{"compound": "YMnPd2Sb2", "space_group": "P-4m2, no. 115", "method": "PBE", "formation energy [eV per atom]": -0.62}